Computed values

## amorphous InGaZnO_x (In/Ga/Zn molar ratio 2/1/1), O atom (bonded to 2 In and 1 Ga; 2.85 Å from the defect) at an O vacancy holding two H (charge 0; as two H on metals; the missing O was bonded to 1 In, 1 Ga and 2 Zn; nearest metals In at 1.9 Å, Ga at 2.0 Å, Zn at 2.1 Å, Zn at 2.2 Å and Zn at 3.6 Å)
DFT (r2SCAN) results
remark: not checked against measurements; a learned potential made the glass; with the core hole its sign may differ
initial-state O 1s binding-energy shift (relative to its element's mean in the defect-free film): 0.24 eV
initial-state O 1s binding-energy shift (relative to the same atom without the defect): 0.11 eV

## gas-phase electron-impact dissociative ionization InCl(OH)2 + e⁻ → Cl⁺ + In(OH)2 + 2e⁻
PBE0-D3(BJ)//ωB97X-D3(BJ) results
remark: not checked against measurements
thermochemical threshold energy at 0 K: 16.67 eV

## gas-phase reaction Zn(NEtMe)2 → ZnH(NEtMe) + MeN=CHMe
ωB97M(2)//PBE0-D3(BJ) results
remark: not checked against measurements
reaction enthalpy at 298 K: 83.9 kJ/mol

## adsorbed SF6 on Si(111):H with every surface Si site bearing one H, molecularly adsorbed at 0.87 per nm²
r2SCAN+rVV10 results
net Bader charge on the adsorbate: -0.03 e
vacuum level shift on adsorption: -0.03 eV

## gas-phase fragmentation of the Ge(GeH3)Cl3⁻ anion to GeCl3⁻ and neutral GeH3
ωB97M-V//ωB97X-D3(BJ) results
remark: not checked against measurements
dissociation energy at 0 K: 0.42 eV

## stack of amorphous HfO2 on monolayer MoS2, interface number 1
TASK results
remark: one small model of the interface; the same calculation in HSE06 missed its lab check
valence band offset (VBM of monolayer MoS2 less that of amorphous HfO2): 0.36 eV
conduction band offset (CBM of amorphous HfO2 less that of monolayer MoS2): 3.20 eV

## InGaZnO4 quenched into the amorphous state at 3 K ps⁻¹, O atom (bonded to 1 In, 1 Ga and 1 Zn; 3.18 Å from the defect) at an O vacancy holding one H (charge +1; as H on metal; the missing O was bonded to 3 In and 1 Zn; nearest metals In at 2.1 Å, In at 2.1 Å, In at 2.5 Å, Zn at 2.7 Å and Ga at 3.1 Å)
HSE06 on r2SCAN geometries results
remark: such values missed their lab check; a learned potential made the glass
quadrupole coupling C_Q of ¹⁷O: 4.64 MHz

## (2×2)-O/Ru(0001) (0.25 ML, hcp hollow), Ti atom (in C6H18N3Ti; bonded to 3 N, and to 2 O of the surface) of the adsorbed product of the step Ti(NMe2)4 → Ti(NMe2)3* + NMe2*, adsorbed at a surface density of 0.99 × 10¹⁴ per cm²
PBEsol ΔSCF on r2SCAN+rVV10 geometries results
remark: not checked against measurements; the product may have lower forms; less sure for a transition metal in a compound
core-level Ti 2p3/2 binding-energy shift (relative to Ti bonded to 4 N in gaseous Ti(NMe2)4, after adding the adsorbate-free surface's work function): 0.19 eV

## an adlayer of NH2 on Si-terminated IrSi(011) (axes b < a < c), 1.57 nm² cell
rev-vdW-DF2 results
remark: the surface itself rearranges; may be far too high, as forms that rebuild the surface were set aside
work function (14.6 per nm²): 2.58 eV
mean Bader charge per adsorbate (14.6 per nm²): -0.62 e

## gas-phase dissociation Bi(NMe2)2 → Bi(NMe2) + NMe2
r2SCAN-D4//ωB97X-D3(BJ) results
remark: not checked against measurements; a ground state's spin is unsure
bond dissociation energy at 0 K: 1.28 eV

## gaseous benzotriazole, C atom (bonded to H and 2 C; C-C 1.38 to 1.41 Å; the lower in binding energy of 2 such), isolated molecule
r2SCAN on r2SCAN+rVV10 geometries results
Bader charge of C (ground state): -0.05 e
Bader charge of C (with the core hole, counting its charge): -1.23 e

## the gas-phase dissociative ionization e⁻ + AcOEt → CH3C(O)OCH2 + CH3⁺ + 2 e⁻, parent molecule: ethyl acetate
r2SCAN-D4//ωB97X-D3(BJ) results
remark: a structure keeps a stray imaginary mode
thermochemical threshold energy at 0 K: 13.57 eV

## H2S adsorbed on the hydroxylated (0001) surface of α-Al2O3 carrying 5.1 terminal and 5.1 bridging OH per nm², molecularly adsorbed at 0.73 per nm²
r2SCAN+rVV10 results
remark: not checked against measurements
adsorption energy (negative if bound): -0.50 eV

## wurtzite GaN, (Sc_{Ga} + H_{i}) complex, charge -1, Cs symmetry, local vibrational mode: the 2nd highest of 4
HSE06 at r2SCAN's lattice results
harmonic wavenumber: 1369 cm-1

## gas-phase dissociative ionization e⁻ + In(NEtMe)2 → In(NEtMe) + NEtMe⁺ (rearranged) + 2 e⁻
r2SCAN-D4//ωB97X-D3(BJ) results
remark: not checked against measurements
thermochemical threshold energy at 0 K: 6.04 eV

## amine-functionalized monoclinic HfO2(001) with 3.8 NH2/nm² and 3.8 OH/nm², both in bridging sites, after HF adsorption at 7.6 molecules/nm², 1.05 nm² supercell
r2SCAN+rVV10 results
remark: a rebuilt layer, which a real surface needn't reach; the starting surface has a lower form
mean Bader charge before the modification (lifted surface N bonded to 1 H of the added atoms): -1.33 e
mean Bader charge after the modification (lifted surface N bonded to 1 H of the added atoms): -1.12 e

## conversion of adsorbed CCHCH2CHCCH2CH2CHO and adsorbed oxygen into adsorbed CCHCH2CHCCH2CH2CO and adsorbed OH on Ir(111)
rev-vdW-DF2 results
remark: this method missed its lab check
activation barrier from the separately adsorbed reactants: 0.68 eV

## Pt in place of one W atom in the top plane of the W(110) surface
rev-vdW-DF2 results
remark: this method missed its lab check on pure metals
substitution energy (Pt taken from solid Pt, W returned to solid W): -0.82 eV
segregation energy (from the like site 4.4 Å deep, negative if this site is favored): -1.67 eV

## gas-phase reaction Ir(EtCp)(chd) → Ir(CH3)(chd) + cyclo[C(CH2)CHCHCHCH], chd: 1,3-cyclohexadiene
r2SCAN+rVV10//PBE0-D3(BJ) results
remark: not checked against measurements
reaction enthalpy at 298 K: 326.7 kJ/mol

## isolated neutral Cl–Cr diatomic system, classical trajectories on the repulsive branch of the lowest potential curve found, at the stated c.m. energy
scalar-relativistic CCSD(T) results
remark: not checked against measurements
momentum-transfer cross section (at 100 eV): 3.15 Å²
momentum-transfer cross section (at 300 eV): 1.86 Å²
momentum-transfer cross section (at 1000 eV): 0.922 Å²
momentum-transfer cross section (at 3000 eV): 0.421 Å²

## corundum-type Ga2O3, Mo_{i}
DFT (r2SCAN) results
remark: the guest may have taken a host atom's site
Bader charge of the Mo atom (defect charge +6): 2.91 e
Bader charge of the Mo atom (defect charge +5): 2.64 e
Bader charge of the Mo atom (defect charge +4): 2.33 e
Bader charge of the Mo atom (defect charge +3): 1.93 e

## an adlayer of CH3O on Si-terminated NbSi2(10-12), 1.53 nm² cell
RPBE//rev-vdW-DF2 results
remark: not checked against measurements
mean formation energy per adsorbate (0.7 per nm², against CH4(g), H2O(g) and H2(g)): 0.45 eV
mean formation energy per adsorbate (2.6 per nm², against CH4(g), H2O(g) and H2(g)): 0.56 eV
mean formation energy per adsorbate (3.9 per nm², against CH4(g), H2O(g) and H2(g)): 0.64 eV

## glassy In2O3, O atom (bonded to 3 In; 3.75 Å from the defect) at interstitial H (charge -1; as H on metal; nearest metals In at 1.8 Å, In at 2.3 Å, In at 2.5 Å, In at 2.5 Å and In at 3.2 Å)
DFT (r2SCAN) results
remark: such values missed their lab check; a learned potential made the glass; usually not the lowest form at this charge
quadrupole coupling C_Q of ¹⁷O: 4.31 MHz
field-gradient asymmetry η: 0.44

## amorphous InGaZnO_x (In/Ga/Zn molar ratio 1/1/4), O atom (bonded to 3 Ga at 1.82 to 1.87 Å), defect-free, melt-quenched sample 2
HSE06 on r2SCAN geometries results
remark: such values missed their lab check; a learned potential made the glass
quadrupole coupling C_Q of ¹⁷O: 5.61 MHz

## vacancy-compensated Ba-doped Pca2₁ HfO2, Ba on 3.12% of cation sites and vacancies on 1.56% of O sites, (111)-oriented film, ε = +1% (biaxial), one Hf31BaO63 special quasirandom structure, monodomain, x1 along the long cell axis, x3 along P referenced to fluorite
DFT (r2SCAN) results
remark: not checked against measurements
piezoelectric constant d33,f of a clamped film (along its normal): -2.37 pm/V

## clean (001) surface of GaAs in the β2(2×4) structure, reaction PH3(g) → PH2* + H* (dissociative adsorption; PH2 goes to the Ga atom and H to the As atom) at a threefold atom at the trench's edge and the dimer atom that it bears (bare Ga and bare As), 2.55 nm² supercell
ωB97M-V//r2SCAN+rVV10 results
remark: not checked against measurements
adsorption energy before reaction (negative if bound): -0.80 eV
reaction energy (from the separated reactants to the product): -0.83 eV

## 1,3-cyclohexadiene on the Mo(321) surface, chd: 1,3-cyclohexadiene
RPBE//rev-vdW-DF2 results
remark: the same calculation in rev-vdW-DF2 missed its lab check on binding energies
harmonic free energy of adsorption at 10 Pa (200 °C): -0.38 eV
harmonic free energy of adsorption at 10 Pa (300 °C): -0.11 eV
harmonic free energy of adsorption at 10 Pa (400 °C): 0.16 eV

## amorphous TiO2 with 4.1 OH/nm², reaction O-H* + Ru(EtCp)(NC4H4) → O-Ru(EtCp)* + pyrrole (Ru(EtCp)(NC4H4) = (ethylcyclopentadienyl)(pyrrolyl)ruthenium), surface cell area 1.46 nm²
optB88-vdW//r2SCAN+rVV10 results
remark: not checked against measurements; one patch of a glass that a learned potential made
reaction energy (from the separated reactants to the adsorbed products): -1.59 eV
reaction energy (from the separated reactants to the separated products): -0.55 eV
reaction energy (from the separated reactants to the separated products, with the surface annealed): -0.76 eV
desorption energy of the gaseous product: 1.05 eV

## LiNi2Si [Fm-3m]
r2SCAN + Boltzmann transport with electron-phonon scattering results
remark: this method missed its lab check
phonon-limited resistivity at 295 K: 6.27 μΩ cm
electron mean free path at 295 K, as ρλ over the phonon-limited resistivity: 10.1 nm

## grain-boundary Ru in fcc Rh, S11 (113)[1-10] symmetric tilt boundary, 1 solute atom per 0.84 nm²
RPBE results
remark: the same calculation in r2SCAN missed its lab check
segregation energy from a substitutional site in bulk Rh (negative if bound) (most stable site): -0.01 eV

## amorphous HfSiO4, one H2 molecule, at one cell's bottleneck, in a ring of 4 Hf, 2 Si and 6 O atoms, centred 2 Å from the nearest atom of the undisturbed glass, closest contact H to O 2.10 Å
rev-vdW-DF2 on r2SCAN+rVV10 geometries results
remark: not checked against measurements; a learned potential made the glass
barrier to permeation (highest point of the easiest path through the glass, relative to the free gas): 0.47 eV
barrier to diffusion (highest point of the easiest path through the glass, relative to the lowest site): 0.66 eV

## cubic HfN [Fm-3m], O bound to the N vacancy
RPBE on rescaled r2SCAN geometries results
remark: not checked against measurements
log10 of the vacancies per host atom needed to trap half of the O (100 °C): -44.9
log10 of the vacancies per host atom needed to trap half of the O (400 °C): -25.2
log10 of the vacancies per host atom needed to trap half of the O (800 °C): -16.2